Calculated properties

crystal & symmetry & system & functional & remark & result \\
\hline
ScInAl$_2$N$_4$ & P3m1, trigonal & neutral interstitial lithium (Li$_{\mathrm{i}}$), simulation box of 32 atoms & DFT-PBEsol & doubtful & net spin magnetisation per cell 0.123 μB; maximum site-projected spin moment 0.020 μB \\
LaH$_2$Cl & R$\bar{3}$m, rhombohedral & 2D form, layer number N = 1 & DFT (LDA) & - & electron affinity 4.22 eV \\
La$_2$Nb$_2$O$_5$S$_2$ & I4/mmm, tetragonal & - & DFT (r2SCAN) & - & formation energy per atom -2.88 eV/atom \\
Ga$_8$PAs$_7$ & Fmm2, orthorhombic & neutral phosphorus-on-arsenic antisite defect (P$_{\mathrm{As}}$) (site 1 of 3), relative to the pure elements, supercell of 32 atoms & rSCAN & doubtful: it includes the strain energy of another functional's geometry & defect formation energy -0.08 eV \\
NaAgCl6 & P-1 & - & r²SCAN+D3(BJ) & - & a 4.035 Å; b-axis length 6.728 Å; lattice parameter c 8.395 Å \\
tantalum(IV) telluride & - & vanadium substitutional on tantalum in a sheet, 1 out of 12 & DFT (r2SCAN) & doubtful: the moment doesn't fit the electron count, so bands are partly filled on this k-mesh & net spin magnetisation per cell 11.52 μB; maximum site-projected spin moment 1.966 μB \\
HfZrN & P3m1, trigonal & - & hybrid DFT (HSE06) & - & DOS near E$_F$ (about ±0.4 eV) 0.540 states/eV per atom \\
zinc-blende SiGe & - & rhenium substitutional on silicon (Re$_{\mathrm{Si}}$), 1 out of 27 & DFT-PBEsol & doubtful & substitutional energy 3.32 eV \\
UFe2P2 & P4/nmm, no. 129 & - & DFT-PBEsol & doubtful: the average over energy may be far from the value at the Fermi level itself, and can even change the other way & DOS near E$_F$ (about ±0.4 eV) 1.427 states/eV per atom \\
AlB2-type zirconium boride & - & antimony substitutional on zirconium (Sb$_{\mathrm{Zr}}$), 6.25% Sb doping & DFT (r2SCAN) & - & DOS near E$_F$ (about ±0.4 eV) 0.112 states/eV per atom \\
Pr$_2$Ni$_2$O$_3$N & Fmmm, orthorhombic & - & DFT-PBEsol & - & magnetic moment per atom 0.41 μB per atom \\
Nb2AlC MAX phase & P63/mmc & Fe substituting for Nb, 1 in 16 & PET-OMat-S (machine-learned potential) & - & substitutional energy 1.53 eV \\
Ba$_3$PtAs$_4$ & Immm, orthorhombic & neutral interstitial helium (He$_{\mathrm{i}}$), relative to the pure elements, supercell of 40 atoms & vdW-DF-cx & doubtful: it includes the strain energy of another functional's geometry & defect formation energy 0.37 eV \\
AgSO4 & I-4 & (100) surface, 5.9 Å film & DFT-PBEsol & - & E$_{vac}$ − E$_F$ 7.23 eV \\
Sr$_2$SiGeS$_6$ & Fm$\bar{3}$m, cubic & - & mBEEF & doubtful: the cell and its end members may not have kept one structure & enthalpy of mixing ΔH$_{mix}$ from the Pm$\bar{3}$m end members SrSiS$_3$ and SrGeS$_3$ -18.00 meV per atom \\
(100)-oriented Zr$_2$ZnN surface & Cmcm, orthorhombic & 4.9 Å thick layer & r²SCAN+SOC & - & E$_{vac}$ − E$_F$ 3.32 eV \\